[PET-OMat-S (machine-learned potential)] ZrAuGa (P63/mmc): energy of formation = -0.59 eV per atom
[DFT-HSE06] SrPbW2O8 (I-4): energy of formation = -2.29 eV per atom
[DFT-PBEsol] BaAlTe2F (P4/mmm, No. 123): energy of formation = -1.55 eV per atom
[HSE06+D3(BJ)] TaSn3S2Se6 (P3m1, No. 156) (remark: doubtful: it includes the strain energy of another functional's geometry): energy of formation = -0.55 eV per atom
[vdW-DF2] TaSn2 (P6_422, No. 181) (remark: doubtful: it includes the strain energy of another functional's geometry): energy of formation = 0.57 eV per atom
[DFT-HSE06] Zr3AlS (Cmcm, No. 63): energy of formation = -1.01 eV per atom
[PET-OMat-S (machine-learned potential)] VMo2PtTe8 (P2/m, No. 10) (remark: doubtful: it includes the strain energy of another functional's geometry): energy of formation = -0.17 eV per atom
[PET-OMat-S (machine-learned potential)] In3Sb2As (I4/mmm, No. 139): energy of formation = 0.03 eV per atom